Relaxed structures from a DFT study of C on O's site next to Sr on Hf's site in HfO2 (P21/c)

They can include metastable forms and reference structures, such as a clean host or a free molecule. Learned potentials proposed many of the starting structures, and made any amorphous part.

A periodic cell (CHf47O95Sr, charge -1, net moment 1 μB), relaxed in HSE06:
144
Lattice="-4.2463 10.3485 -5.2284 4.2463 10.3485 5.2284 11.134 -5.1742 -5.2284" pbc="T T T"
Sr 7.787 7.606 -8.867
O 6.671 3.824 -7.772
O 6.018 6.289 -7.83
O 6.519 9.245 -7.645
O 8.52 1.678 -7.058
O 3.354 6.914 -7.02
Hf 5.066 2.765 -6.773
Hf 0.022 7.97 -6.762
Hf 5.108 7.971 -6.742
Hf 7.126 5.262 -6.358
Hf 7.318 0.206 -6.319
Hf 2.218 5.389 -6.317
Hf 2.21 10.567 -6.314
Hf 7.329 10.606 -6.315
C 8.483 6.915 -6.185
O -1.152 9.436 -6.067
O 8.952 -0.927 -6.006
O 3.942 4.304 -6.018
O 8.999 4.264 -6.026
O 3.907 9.47 -6.014
O 9.096 9.581 -6.035
O 10.803 -3.935 -5.441
O 5.751 11.703 -5.355
O 5.741 1.327 -5.343
O 10.892 1.385 -5.345
O 0.651 6.498 -5.34
O 11.003 6.506 -5.32
O 0.645 11.681 -5.335
O 10.914 11.677 -5.338
O 5.743 6.491 -5.239
O 6.209 3.831 -5.073
O 1.158 9.004 -5.123
O 6.221 9.042 -5.091
O 8.319 6.392 -4.832
O 8.071 0.919 -4.444
O 2.94 6.039 -4.409
O -2.145 11.02 -4.435
O 2.958 11.245 -4.441
O 8.066 11.249 -4.417
Hf 9.852 4.955 -4.198
Hf -0.442 10.119 -4.152
Hf 9.79 15.311 -4.17
Hf 9.768 -0.198 -4.145
Hf 4.635 4.959 -4.099
Hf 4.646 10.146 -4.148
Hf 9.782 10.157 -4.142
Hf 6.882 2.373 -3.686
Hf 12.035 2.375 -3.715
Hf 1.767 7.548 -3.687
Hf 12.058 7.539 -3.689
Hf 6.851 7.609 -3.704
Hf 1.77 12.746 -3.687
Hf 6.876 12.733 -3.713
Hf 12.035 12.698 -3.715
O 8.601 -1.728 -3.414
O 3.479 3.451 -3.389
O 8.538 3.608 -3.403
O -1.604 8.57 -3.432
O 3.491 8.64 -3.404
O 8.572 8.691 -3.404
O 3.526 13.804 -3.419
O 8.584 13.811 -3.409
O -1.382 13.848 -3.26
O 10.433 1.343 -2.764
O 10.444 6.433 -2.764
O 5.326 1.257 -2.724
O 0.212 6.414 -2.72
O 5.32 6.436 -2.701
O 0.225 11.61 -2.702
O 5.33 11.588 -2.732
O 10.436 11.589 -2.728
O 5.332 16.767 -2.745
O 5.812 -1.248 -2.512
O 0.702 3.903 -2.521
O 5.781 3.921 -2.482
O 10.919 3.942 -2.534
O 0.687 9.081 -2.485
O 5.815 9.066 -2.498
O 10.907 9.078 -2.505
O 0.901 14.321 -2.479
O 5.822 14.266 -2.501
O 7.712 6.764 -1.98
O 2.514 1.702 -1.798
O 7.657 1.712 -1.839
O 12.755 1.734 -1.829
O 2.523 6.886 -1.804
O 12.755 6.877 -1.824
O 2.557 12.048 -1.825
O 7.625 12.043 -1.818
O 2.555 17.221 -1.84
Hf 9.358 2.829 -1.552
Hf 9.359 7.967 -1.558
Hf -0.891 2.8 -1.508
Hf 4.213 2.799 -1.501
Hf -0.92 7.98 -1.539
Hf 4.221 7.966 -1.515
Hf 4.252 13.152 -1.528
Hf -0.779 13.233 -1.432
Hf 1.307 5.376 -1.075
Hf 6.459 5.385 -1.092
Hf 11.58 5.391 -1.102
Hf 6.452 10.548 -1.081
Hf 1.368 10.571 -1.099
Hf 1.387 15.762 -1.082
Hf 1.345 0.197 -1.048
O 3.03 4.28 -0.76
O 8.152 4.278 -0.781
O 13.257 4.26 -0.804
O 8.147 9.422 -0.794
O 3.067 9.469 -0.792
O 3.092 14.642 -0.781
O 4.915 6.523 -0.112
O 10.003 6.506 -0.143
O 4.901 11.674 -0.124
O 0.12 3.975 -0.006
O 10.479 3.849 0.093
O 5.374 3.851 0.11
O 5.377 9.022 0.117
O 10.469 9.014 0.11
O 0.234 9.05 0.112
O 0.266 14.215 0.142
O 5.394 14.179 0.111
O 0.223 19.332 0.1
O 2.07 6.036 0.814
O 12.301 6.037 0.789
O 7.232 6.089 0.754
O 2.127 11.237 0.799
O 7.21 11.218 0.791
O 2.108 16.388 0.802
Hf 3.823 4.971 1.112
Hf 8.919 4.96 1.075
Hf 3.812 10.137 1.101
Hf 8.917 10.123 1.087
Hf 3.822 15.294 1.096
Hf 11.147 7.546 1.517
Hf 6.029 7.558 1.53
Hf 6.014 12.707 1.535
O 2.616 8.646 1.812
O 7.747 8.632 1.808
O 2.616 13.824 1.835
O 4.454 6.451 2.51
O 4.46 11.61 2.478
O 4.933 9.085 2.731
Hf 3.355 7.975 3.7

A periodic cell (CHf47O95Sr, charge -2), relaxed in HSE06:
144
Lattice="-4.2463 10.3485 -5.2284 4.2463 10.3485 5.2284 11.134 -5.1742 -5.2284" pbc="T T T"
Hf 7.82 7.604 -9.176
O 6.165 6.55 -8.113
O 6.619 9.332 -7.809
O 6.648 3.94 -7.703
C 7.407 6.916 -7.231
O 8.507 1.744 -7.019
O 3.458 6.874 -7.031
Hf 5.075 2.786 -6.753
Hf -0.029 7.946 -6.766
Hf 5.309 7.96 -6.773
Sr 9.904 7.729 -6.699
Hf 7.308 0.216 -6.321
Hf 2.241 5.413 -6.321
Hf 2.252 10.537 -6.295
Hf 7.326 10.627 -6.312
Hf 7.334 5.182 -6.083
O -1.184 9.453 -6.052
O 9.007 -0.876 -6.043
O 3.916 4.296 -6.01
O 9.159 4.363 -6.034
O 3.975 9.468 -6.03
O 9.015 9.697 -5.997
O 10.902 -3.856 -5.445
O 10.894 1.331 -5.365
O 0.649 11.67 -5.352
O 5.731 1.302 -5.343
O 0.643 6.509 -5.347
O 5.733 11.719 -5.339
O 10.895 11.712 -5.329
O 5.682 6.429 -5.21
O 11.031 6.363 -5.18
O 6.147 3.757 -5.058
O 1.132 9.007 -5.112
O 6.277 9.029 -5.101
O 8.188 6.118 -4.451
O -2.14 11.202 -4.464
O 8.048 0.894 -4.431
O 2.905 6.007 -4.385
O 2.959 11.207 -4.423
O 8.04 11.281 -4.363
Hf 9.776 -0.16 -4.154
Hf -0.428 10.113 -4.153
Hf 4.668 10.126 -4.159
Hf 9.768 10.152 -4.162
Hf 9.803 15.28 -4.161
Hf 4.625 4.962 -4.093
Hf 9.892 4.966 -4.094
Hf 6.878 2.347 -3.663
Hf 12.05 2.369 -3.715
Hf 6.887 7.544 -3.7
Hf 1.775 7.556 -3.691
Hf 12.028 7.562 -3.714
Hf 1.744 12.729 -3.672
Hf 6.861 12.742 -3.695
Hf 12.038 12.715 -3.698
O -1.668 13.806 -3.636
O 8.616 -1.678 -3.409
O 3.495 3.404 -3.421
O 8.574 3.506 -3.426
O -1.626 8.633 -3.409
O 3.506 8.618 -3.415
O 8.61 8.634 -3.42
O 3.521 13.791 -3.433
O 8.593 13.834 -3.402
O 10.411 1.399 -2.777
O 0.308 11.47 -2.764
O 5.328 1.236 -2.717
O 0.203 6.42 -2.731
O 5.316 6.422 -2.673
O 10.448 6.457 -2.679
O 5.324 11.597 -2.729
O 10.45 11.622 -2.723
O 5.346 16.782 -2.718
O 0.757 14.31 -2.589
O 5.8 -1.267 -2.486
O 0.698 3.92 -2.533
O 5.797 3.918 -2.487
O 10.941 3.97 -2.494
O 0.703 9.03 -2.483
O 5.813 9.08 -2.502
O 10.909 9.091 -2.465
O 5.808 14.289 -2.496
O 2.506 1.723 -1.801
O 7.643 1.721 -1.801
O 12.734 1.794 -1.806
O 2.516 6.91 -1.806
O 7.639 6.878 -1.825
O 12.781 6.883 -1.832
O 2.54 12.068 -1.81
O 7.61 12.08 -1.788
O 2.5 17.2 -1.817
Hf -0.91 2.829 -1.569
Hf 4.236 2.791 -1.518
Hf 9.359 2.827 -1.542
Hf -0.863 7.961 -1.53
Hf 4.247 7.967 -1.517
Hf 9.36 7.975 -1.519
Hf 4.237 13.157 -1.533
Hf 1.35 0.201 -1.117
Hf 1.349 5.393 -1.108
Hf 6.449 5.384 -1.073
Hf 11.589 5.42 -1.068
Hf 1.368 10.565 -1.08
Hf 6.457 10.553 -1.089
Hf 1.266 15.663 -1.089
O 3.089 4.35 -0.875
O 8.181 4.323 -0.802
O 13.304 4.302 -0.787
O 3.077 9.471 -0.803
O 8.174 9.473 -0.8
O 3.045 14.649 -0.808
O 4.892 6.507 -0.086
O 10.024 6.516 -0.091
O 4.912 11.678 -0.134
O 0.172 3.909 0.013
O 5.369 3.829 0.084
O 10.494 3.866 0.11
O 0.276 8.975 0.121
O 5.384 9.006 0.113
O 10.486 9.018 0.135
O 5.362 14.185 0.098
O 0.247 19.373 0.122
O 0.277 14.254 0.213
O 7.205 6.047 0.804
O 2.076 6.054 0.789
O 12.362 6.072 0.795
O 7.19 11.19 0.817
O 2.187 11.284 0.785
O 2.09 16.417 0.805
Hf 3.808 4.931 1.099
Hf 8.922 4.969 1.091
Hf 3.814 10.139 1.08
Hf 8.916 10.116 1.096
Hf 3.797 15.317 1.059
Hf 6.007 7.523 1.548
Hf 6.017 12.719 1.51
Hf 11.194 7.568 1.57
O 7.734 8.608 1.807
O 2.623 8.659 1.817
O 2.622 13.829 1.805
O 4.402 6.441 2.517
O 4.473 11.601 2.469
O 4.938 9.081 2.731
Hf 3.356 7.974 3.702

A periodic cell (CHf47O95Sr, charge -3, net moment 1 μB), relaxed in HSE06:
144
Lattice="-4.2463 10.3485 -5.2284 4.2463 10.3485 5.2284 11.134 -5.1742 -5.2284" pbc="T T T"
Hf 7.824 7.565 -8.922
O 6.333 6.649 -7.8
O 6.694 9.17 -7.737
C 6.835 3.843 -7.604
O 8.569 1.659 -7.064
O 8.646 6.861 -7.06
O 3.408 6.883 -7.046
Hf 5.115 2.808 -6.764
Hf -0.016 7.983 -6.751
Hf 5.133 7.986 -6.749
Hf 7.34 0.216 -6.334
Hf 2.224 5.39 -6.316
Hf 7.347 5.449 -6.307
Hf 2.204 10.573 -6.308
Hf 7.351 10.576 -6.321
O -1.134 9.525 -6.064
O 9.06 -0.885 -6.02
O 3.904 4.294 -5.997
O 9.107 4.309 -6.002
O 3.913 9.494 -6.025
O 9.057 9.453 -6.036
O 5.749 11.658 -5.361
O 5.773 1.31 -5.329
O 10.899 1.359 -5.345
O 0.639 6.509 -5.344
O 5.731 6.513 -5.282
O 10.917 6.512 -5.328
O 10.852 11.647 -5.346
O 0.65 11.692 -5.337
O 1.139 9.012 -5.108
O 6.24 9.005 -5.122
O 6.223 3.847 -5.019
O 8.088 0.896 -4.442
O 2.937 6.048 -4.42
O 8.101 6.062 -4.367
O -2.136 11.212 -4.421
O 2.942 11.215 -4.41
O 8.052 11.164 -4.424
Hf 4.667 10.13 -4.153
Hf 9.8 -0.201 -4.133
Hf 9.802 4.948 -4.137
Hf 4.671 4.954 -4.13
Hf -0.449 10.125 -4.139
Hf 9.798 10.119 -4.137
Sr 9.807 15.385 -4.09
Hf 6.887 2.373 -3.702
Hf 12.032 2.379 -3.708
Hf 1.765 7.545 -3.697
Hf 6.885 7.538 -3.69
Hf 12.038 7.541 -3.691
Hf 1.777 12.728 -3.692
Hf 6.893 12.692 -3.675
Hf 11.992 12.758 -3.726
O -1.544 8.559 -3.477
O 8.608 -1.689 -3.399
O 3.48 3.461 -3.404
O 8.593 3.47 -3.404
O 3.494 8.62 -3.425
O 8.606 8.624 -3.409
O -1.602 13.829 -3.413
O 3.497 13.795 -3.426
O 8.528 13.65 -3.349
O 5.314 1.269 -2.727
O 10.436 1.288 -2.738
O 0.222 6.41 -2.727
O 5.306 6.423 -2.704
O 10.468 6.421 -2.724
O 10.447 11.5 -2.716
O 0.226 11.597 -2.727
O 5.265 11.582 -2.722
O 5.318 16.788 -2.717
O 5.778 -1.223 -2.488
O 0.691 3.913 -2.494
O 5.786 3.919 -2.461
O 10.902 3.901 -2.529
O 10.947 9.042 -2.493
O 0.699 9.092 -2.49
O 5.801 9.085 -2.515
O 0.703 14.275 -2.494
O 5.789 14.275 -2.5
O 2.529 1.715 -1.827
O 7.63 1.712 -1.806
O 12.779 1.686 -1.84
O 2.514 6.899 -1.802
O 7.599 6.9 -1.795
O 12.799 6.893 -1.829
O 7.577 11.995 -1.787
O 2.504 12.086 -1.791
O 2.507 17.263 -1.799
Hf -0.874 2.817 -1.529
Hf 4.223 2.803 -1.52
Hf 9.357 2.8 -1.529
Hf -0.915 7.981 -1.543
Hf 4.231 7.971 -1.533
Hf 9.343 7.968 -1.522
Hf 4.237 13.149 -1.533
Hf -0.861 13.156 -1.518
Hf 1.335 0.204 -1.09
Hf 1.325 5.393 -1.078
Hf 6.449 5.383 -1.073
Hf 11.593 5.388 -1.106
Hf 6.438 10.544 -1.088
Hf 1.334 10.559 -1.082
Hf 1.335 15.75 -1.068
O 13.242 4.263 -1.009
O 3.051 4.309 -0.8
O 8.148 4.287 -0.799
O 3.075 9.504 -0.839
O 8.163 9.459 -0.786
O 3.067 14.662 -0.829
O -0.068 1.476 -0.18
O 4.876 6.506 -0.11
O 9.843 6.511 -0.141
O 4.884 11.676 -0.115
O 0.396 19.267 -0.056
O 5.353 3.845 0.131
O 10.463 3.828 0.096
O 0.251 3.918 0.137
O 0.277 9.029 0.117
O 5.363 8.992 0.092
O 10.485 9.021 0.111
O 0.252 14.188 0.121
O 5.364 14.184 0.112
O 12.103 6.129 0.704
O 2.077 6.044 0.795
O 7.167 6.013 0.83
O 2.08 11.201 0.81
O 7.184 11.2 0.818
O 2.081 16.344 0.791
Hf 3.801 4.976 1.092
Hf 8.93 4.969 1.074
Hf 3.801 10.127 1.074
Hf 8.914 10.143 1.082
Hf 3.79 15.312 1.075
Hf 6.018 7.549 1.527
Hf 11.113 7.572 1.528
Hf 6.017 12.714 1.528
O 2.657 8.576 1.731
O 7.748 8.613 1.799
O 2.634 13.795 1.787
O 4.463 6.428 2.5
O 4.453 11.6 2.475
O 4.942 9.111 2.656
Hf 3.366 7.999 3.686

A periodic cell (CHf47O95Sr, charge -1, net moment 1 μB), relaxed in DD-r2SCAN (22% exact exchange):
144
Lattice="-4.2408 10.328 -5.2028 4.2408 10.328 5.2028 11.0645 -5.164 -5.2028" pbc="T T T"
Sr 7.721 7.596 -8.828
O 5.96 6.278 -7.788
O 6.618 3.821 -7.737
O 6.467 9.231 -7.609
O 8.44 1.7 -7.003
O 3.303 6.92 -6.966
Hf 5.022 2.76 -6.737
Hf 0.001 7.955 -6.724
Hf 5.063 7.954 -6.706
Hf 7.258 0.206 -6.287
Hf 7.077 5.253 -6.328
Hf 2.185 5.378 -6.284
Hf 2.177 10.545 -6.279
Hf 7.272 10.583 -6.282
C 8.406 6.923 -6.136
O -1.146 9.453 -6.059
O 8.903 -0.901 -5.995
O 3.915 4.316 -6.002
O 8.95 4.279 -6.018
O 3.88 9.472 -5.998
O 9.05 9.585 -6.029
O 10.725 -3.922 -5.407
O 5.686 1.33 -5.308
O 10.814 1.385 -5.312
O 0.623 6.49 -5.306
O 10.927 6.496 -5.29
O 0.616 11.662 -5.299
O 5.697 11.682 -5.321
O 10.837 11.659 -5.304
O 5.691 6.481 -5.211
O 6.168 3.824 -5.053
O 1.14 8.986 -5.098
O 6.179 9.024 -5.068
O 8.25 6.364 -4.788
O 8.002 0.902 -4.403
O 2.895 6.007 -4.365
O -2.175 10.964 -4.382
O 2.913 11.204 -4.396
O 7.998 11.208 -4.377
Hf 9.792 4.951 -4.176
Hf 9.708 -0.192 -4.122
Hf 4.599 4.954 -4.076
Hf -0.453 10.106 -4.126
Hf 4.612 10.13 -4.124
Hf 9.722 10.141 -4.123
Hf 9.729 15.286 -4.147
Hf 6.831 2.374 -3.665
Hf 11.961 2.375 -3.695
Hf 1.744 7.538 -3.667
Hf 11.984 7.529 -3.669
Hf 6.806 7.596 -3.687
Hf 1.747 12.725 -3.667
Hf 6.827 12.711 -3.693
Hf 11.963 12.679 -3.695
O 8.56 -1.741 -3.413
O 3.466 3.423 -3.388
O 8.492 3.591 -3.399
O -1.586 8.525 -3.438
O 3.477 8.602 -3.403
O 8.532 8.66 -3.402
O 3.509 13.758 -3.416
O 8.542 13.766 -3.408
O -1.36 13.786 -3.27
O 5.281 1.256 -2.701
O 10.364 1.341 -2.744
O 0.195 6.401 -2.699
O 5.278 6.423 -2.682
O 10.377 6.42 -2.745
O 0.21 11.584 -2.68
O 5.287 11.566 -2.711
O 10.367 11.566 -2.708
O 5.289 16.735 -2.722
O 5.781 -1.241 -2.501
O 0.696 3.901 -2.511
O 5.749 3.918 -2.472
O 10.862 3.937 -2.525
O 0.681 9.068 -2.476
O 5.782 9.055 -2.486
O 10.852 9.065 -2.497
O 5.79 14.243 -2.492
O 0.891 14.301 -2.468
O 7.654 6.77 -1.949
O 2.476 1.726 -1.76
O 7.598 1.729 -1.81
O 12.668 1.756 -1.799
O 2.486 6.899 -1.77
O 12.669 6.887 -1.794
O 7.565 12.042 -1.788
O 2.52 12.051 -1.791
O 2.517 17.217 -1.803
Hf -0.893 2.793 -1.498
Hf 4.187 2.793 -1.49
Hf 9.306 2.823 -1.54
Hf -0.918 7.96 -1.531
Hf 4.196 7.95 -1.504
Hf 9.309 7.952 -1.548
Hf 4.226 13.126 -1.517
Hf -0.777 13.202 -1.427
Hf 1.296 5.364 -1.068
Hf 6.42 5.373 -1.082
Hf 11.516 5.379 -1.095
Hf 1.356 10.547 -1.092
Hf 6.413 10.527 -1.073
Hf 1.372 15.731 -1.071
Hf 1.331 0.195 -1.041
O 3.029 4.299 -0.775
O 8.121 4.29 -0.787
O 13.201 4.274 -0.818
O 8.115 9.425 -0.803
O 3.067 9.477 -0.807
O 3.089 14.64 -0.794
O 4.882 6.513 -0.103
O 9.944 6.497 -0.134
O 4.867 11.655 -0.114
O 0.121 3.968 -0.008
O 5.353 3.843 0.108
O 10.433 3.841 0.09
O 0.237 9.031 0.107
O 5.356 9.002 0.116
O 10.423 8.998 0.107
O 0.269 14.186 0.137
O 5.373 14.15 0.108
O 0.224 19.292 0.095
O 2.042 5.998 0.836
O 12.226 6.007 0.805
O 7.181 6.058 0.775
O 2.1 11.191 0.82
O 7.159 11.177 0.811
O 2.08 16.33 0.824
Hf 3.806 4.965 1.111
Hf 8.878 4.955 1.074
Hf 3.797 10.122 1.099
Hf 8.875 10.108 1.086
Hf 3.806 15.27 1.093
Hf 6 7.548 1.527
Hf 11.093 7.536 1.512
Hf 5.985 12.688 1.531
O 2.624 8.605 1.783
O 7.728 8.594 1.784
O 2.624 13.774 1.807
O 4.432 6.438 2.506
O 4.438 11.587 2.474
O 4.921 9.073 2.717
Hf 3.348 7.958 3.685

A periodic cell (CHf47O95Sr, charge -2), relaxed in DD-r2SCAN (22% exact exchange):
144
Lattice="-4.2408 10.328 -5.2028 4.2408 10.328 5.2028 11.0645 -5.164 -5.2028" pbc="T T T"
Hf 7.752 7.601 -9.112
O 6.171 6.45 -7.965
O 6.573 9.324 -7.792
O 6.612 3.896 -7.681
C 7.416 7.005 -7.123
O 8.43 1.755 -6.967
O 3.409 6.885 -6.98
Hf 5.033 2.772 -6.716
Hf -0.045 7.933 -6.733
Hf 5.266 7.952 -6.738
Hf 7.25 0.208 -6.292
Hf 2.212 5.401 -6.29
Hf 2.218 10.519 -6.268
Hf 7.269 10.608 -6.287
Hf 7.259 5.2 -6.123
O 8.963 -0.849 -6.038
O 3.899 4.309 -6.004
O 9.085 4.379 -6.038
O -1.182 9.467 -6.047
O 3.952 9.474 -6.027
O 8.976 9.716 -6.001
O 10.811 -3.839 -5.382
O 5.681 1.304 -5.312
O 10.817 1.333 -5.335
O 0.62 6.501 -5.317
O 0.622 11.653 -5.321
O 5.684 11.701 -5.308
O 10.823 11.693 -5.297
O 5.622 6.431 -5.198
O 10.951 6.352 -5.152
O 1.114 8.99 -5.095
O 6.232 9.02 -5.083
O 6.116 3.759 -5.042
O 7.972 0.857 -4.383
O 8.075 6.037 -4.393
O -2.173 11.153 -4.409
O 2.918 11.168 -4.387
O 2.863 5.972 -4.343
O 7.966 11.225 -4.319
Hf 9.72 -0.15 -4.143
Hf 4.598 4.954 -4.077
Hf 9.809 4.96 -4.083
Hf -0.44 10.099 -4.132
Hf 4.637 10.113 -4.138
Hf 9.708 10.132 -4.145
Hf 9.747 15.252 -4.138
Hf 6.831 2.352 -3.651
Hf 11.973 2.375 -3.698
Hf 1.753 7.545 -3.676
Hf 6.842 7.526 -3.696
Hf 11.953 7.547 -3.695
Hf 1.726 12.708 -3.658
Hf 6.817 12.72 -3.677
Hf 11.963 12.688 -3.681
O -1.638 13.745 -3.67
O 8.611 -1.727 -3.429
O 3.487 3.372 -3.429
O 8.544 3.459 -3.431
O -1.615 8.591 -3.418
O 3.492 8.583 -3.422
O 8.58 8.58 -3.442
O 3.509 13.745 -3.436
O 8.56 13.779 -3.406
O 10.348 1.394 -2.757
O 0.3 11.446 -2.75
O 5.285 1.234 -2.699
O 0.187 6.407 -2.714
O 5.277 6.408 -2.664
O 10.375 6.438 -2.664
O 5.283 11.574 -2.709
O 10.38 11.584 -2.706
O 5.307 16.749 -2.7
O 0.75 14.291 -2.581
O 5.777 -1.26 -2.482
O 0.693 3.917 -2.527
O 5.769 3.914 -2.482
O 10.884 3.966 -2.492
O 0.692 9.018 -2.478
O 5.782 9.068 -2.498
O 10.853 9.07 -2.46
O 5.779 14.264 -2.49
O 7.58 1.745 -1.772
O 2.464 1.754 -1.76
O 12.646 1.824 -1.777
O 2.481 6.927 -1.779
O 7.576 6.897 -1.796
O 12.694 6.892 -1.801
O 2.506 12.068 -1.781
O 7.549 12.08 -1.757
O 2.47 17.194 -1.788
Hf -0.908 2.82 -1.559
Hf 4.21 2.787 -1.509
Hf 9.308 2.819 -1.534
Hf -0.873 7.948 -1.524
Hf 4.223 7.952 -1.514
Hf 9.309 7.954 -1.514
Sr -1.184 12.908 -1.471
Hf 4.213 13.129 -1.525
Hf 1.333 0.203 -1.101
Hf 1.339 5.384 -1.107
Hf 6.415 5.374 -1.073
Hf 11.527 5.402 -1.065
Hf 1.353 10.54 -1.076
Hf 6.42 10.529 -1.084
Hf 1.262 15.636 -1.084
O 3.097 4.383 -0.904
O 8.157 4.345 -0.822
O 13.255 4.319 -0.801
O 3.076 9.476 -0.819
O 8.151 9.482 -0.822
O 3.045 14.644 -0.824
O 4.863 6.5 -0.085
O 9.973 6.507 -0.086
O 4.879 11.659 -0.123
O 0.186 3.9 0.007
O 5.352 3.823 0.077
O 10.451 3.857 0.105
O 0.267 8.958 0.109
O 5.366 8.987 0.106
O 10.443 8.997 0.128
O 5.345 14.156 0.092
O 0.252 19.334 0.113
O 0.285 14.224 0.205
O 2.052 6.023 0.804
O 7.157 6.014 0.818
O 12.291 6.03 0.817
O 7.14 11.143 0.838
O 2.16 11.236 0.803
O 2.07 16.36 0.819
Hf 3.797 4.934 1.085
Hf 8.883 4.964 1.086
Hf 3.802 10.124 1.077
Hf 8.879 10.102 1.091
Hf 3.784 15.289 1.056
Hf 5.983 7.516 1.538
Hf 5.991 12.699 1.506
Hf 11.146 7.554 1.559
O 2.629 8.621 1.787
O 7.722 8.569 1.777
O 2.63 13.776 1.777
O 4.386 6.431 2.507
O 4.448 11.578 2.475
O 4.928 9.071 2.713
Hf 3.351 7.957 3.682

A periodic cell (CHf47O95Sr, charge -3, net moment 1 μB), relaxed in DD-r2SCAN (22% exact exchange):
144
Lattice="-4.2408 10.328 -5.2028 4.2408 10.328 5.2028 11.0645 -5.164 -5.2028" pbc="T T T"
Hf 7.761 7.555 -8.88
O 6.279 6.634 -7.76
O 6.651 9.152 -7.706
C 6.79 3.84 -7.572
O 8.5 1.675 -7.012
O 3.355 6.896 -6.991
O 8.573 6.872 -7.005
Hf 5.078 2.799 -6.734
Hf -0.031 7.965 -6.718
Hf 5.09 7.967 -6.717
Hf 7.288 0.213 -6.304
Hf 2.195 5.377 -6.287
Hf 7.296 5.435 -6.274
Hf 2.176 10.549 -6.279
Hf 7.298 10.551 -6.29
O -1.129 9.528 -6.054
O 9.019 -0.859 -6.011
O 3.887 4.308 -5.993
O 9.065 4.323 -5.99
O 3.896 9.5 -6.018
O 9.017 9.46 -6.028
O 5.728 1.313 -5.3
O 10.828 1.359 -5.313
O 0.617 6.5 -5.312
O 5.684 6.503 -5.254
O 10.847 6.502 -5.297
O 5.702 11.638 -5.329
O 10.782 11.627 -5.316
O 0.628 11.672 -5.306
O 1.128 8.993 -5.09
O 6.203 8.984 -5.105
O 6.188 3.84 -5.003
O 8.023 0.872 -4.4
O 2.897 6.014 -4.379
O 7.981 11.112 -4.38
O -2.149 11.171 -4.383
O 2.903 11.171 -4.369
O 8.036 6.026 -4.324
Hf 9.746 -0.197 -4.114
Hf 4.641 4.948 -4.112
Hf 9.748 4.943 -4.117
Hf -0.454 10.11 -4.12
Hf 4.638 10.114 -4.133
Hf 9.743 10.105 -4.118
Sr 9.749 15.358 -4.071
Hf 6.845 2.374 -3.685
Hf 11.967 2.379 -3.69
Hf 1.748 7.534 -3.68
Hf 6.841 7.527 -3.673
Hf 11.971 7.531 -3.673
Hf 1.761 12.708 -3.676
Hf 6.848 12.672 -3.662
Hf 11.93 12.735 -3.711
O -1.527 8.523 -3.479
O 8.576 -1.713 -3.408
O 3.473 3.432 -3.41
O 8.561 3.441 -3.407
O 3.486 8.582 -3.429
O 8.574 8.583 -3.416
O 8.509 13.583 -3.368
O 3.49 13.747 -3.43
O -1.581 13.779 -3.418
O 5.277 1.264 -2.71
O 10.376 1.282 -2.719
O 0.211 6.397 -2.708
O 5.269 6.409 -2.688
O 10.406 6.408 -2.706
O 10.386 11.478 -2.696
O 0.215 11.574 -2.709
O 5.228 11.556 -2.705
O 5.278 16.754 -2.698
O 5.752 -1.218 -2.483
O 0.692 3.909 -2.489
O 5.761 3.914 -2.457
O 10.852 3.896 -2.521
O 10.895 9.03 -2.489
O 0.699 9.078 -2.484
O 5.775 9.071 -2.509
O 0.704 14.251 -2.489
O 5.765 14.25 -2.496
O 2.501 1.735 -1.801
O 7.574 1.733 -1.778
O 12.699 1.71 -1.808
O 2.485 6.911 -1.773
O 7.542 6.913 -1.767
O 12.714 6.909 -1.793
O 7.513 12.011 -1.753
O 2.475 12.086 -1.763
O 2.478 17.251 -1.772
Hf -0.868 2.81 -1.522
Hf 4.203 2.795 -1.514
Hf 9.311 2.792 -1.522
Hf -0.908 7.963 -1.536
Hf 4.212 7.955 -1.525
Hf 9.297 7.953 -1.518
Hf -0.853 13.128 -1.511
Hf 4.218 13.121 -1.526
Hf 1.328 0.203 -1.086
Hf 1.319 5.38 -1.074
Hf 6.417 5.372 -1.07
Hf 11.534 5.374 -1.101
Hf 1.327 10.536 -1.077
Hf 6.405 10.524 -1.085
Hf 1.328 15.716 -1.065
O 13.203 4.289 -1.037
O 3.077 9.51 -0.854
O 3.054 4.325 -0.818
O 8.125 4.303 -0.816
O 8.141 9.47 -0.807
O 3.071 14.658 -0.846
O -0.07 1.478 -0.176
O 4.85 6.497 -0.105
O 9.789 6.508 -0.137
O 4.856 11.657 -0.109
O 0.403 19.228 -0.059
O 5.338 3.836 0.124
O 10.421 3.818 0.087
O 0.261 3.909 0.129
O 0.287 9.008 0.111
O 5.347 8.975 0.086
O 10.445 9.003 0.103
O 0.262 14.158 0.114
O 5.349 14.155 0.104
O 12.012 6.07 0.734
O 2.057 6.009 0.812
O 7.124 5.981 0.844
O 2.059 11.155 0.829
O 7.139 11.155 0.833
O 2.062 16.288 0.807
Hf 3.792 4.97 1.087
Hf 8.895 4.965 1.068
Hf 3.79 10.111 1.071
Hf 8.879 10.128 1.075
Hf 3.781 15.285 1.07
Hf 5.997 7.538 1.517
Hf 11.063 7.559 1.518
Hf 5.995 12.692 1.518
O 2.672 8.534 1.7
O 7.735 8.576 1.769
O 2.647 13.744 1.756
O 4.446 6.414 2.492
O 4.436 11.576 2.468
O 4.936 9.096 2.639
Hf 3.368 7.981 3.668
